HgPbSe2 (P3m1) by PBEsol → electron effective mass 0.12 m_0
NaBaHfBiO6 (F-43m), -2.25% uniaxial strain along [110] by r²SCAN (remark: doubtful) → electron effective mass 0.36 m_0
Se (P3$_{1}$21), ε$_{biax}$ = -1.5% in the (0001) plane by PBE+D3(BJ) → electron effective mass 0.08 m_0
ordered MoS$_{0.5}$SeTe$_{0.5}$ (P3m1), ε$_{biax}$ = +1.5% in the (0001) plane by PBE+D3(BJ) (remark: doubtful) → electron effective mass 0.63 m_0
SnNa$_{4}$S$_{4}$ (P$\bar{4}$2$_{1}$c), +1% uniaxial deformation along [110] by PBE → electron effective mass 0.32 m_0
SnPbF$_{2}$Br$_{2}$ (P4mm) by LDA → electron effective mass 0.39 m_0
ordered MoSe$_{0.5}$Te$_{1.5}$ (P$\bar{6}$m2), ordered P3m1 structure with 15% unlike-atom pairs by rev-vdW-DF2 (remark: doubtful: the gap is so narrow that the bands may be inverted) → electron effective mass 0.66 m_0
Cd2ZnS3 (I-4m2), +2% uniaxial strain along [100] by LDA → electron effective mass 0.14 m_0
AlIn$_{6}$P$_{7}$ (I$\bar{4}$m2), ε$_{biax}$ = +1.5% in the (001) plane by LDA → electron effective mass 0.07 m_0
SnGe3I8 (P-6m2) by PBE → electron effective mass 0.78 m_0
SnBaO$_{2}$ (P4/nmm) by rev-vdW-DF2 → electron effective mass 0.87 m_0
monoclinic AgInCl4 (C2/m, #12) by PBE+D3(BJ) → electron effective mass 0.48 m_0
GeSi$_{2}$N$_{4}$ (Pm), ε$_{biax}$ = +2% in the (001) plane by GFN1-xTB (tight binding) → electron effective mass 0.85 m_0
ordered W$_{0.5}$Mo$_{0.5}$S$_{1.5}$Se$_{0.5}$ (Cm), ε$_{biax}$ = +3% in the (100) plane by GFN1-xTB (tight binding) → electron effective mass 0.68 m_0
TiSn$_{2}$Pb$_{3}$O$_{9}$ (Pm), under biaxial strain of +1.6% in the (001) plane, other dimensions fixed by AM05 → electron effective mass 0.43 m_0
In$_{2}$Te$_{5}$ (I4/m) by PBE (remark: doubtful) → electron effective mass 0.32 m_0